EuHBr (100) surface (P4/nmm), film thickness 10.1 Å by r2SCAN (remark: doubtful: it includes the strain energy of another functional's geometry) -> γ_surf 0.57 J/m²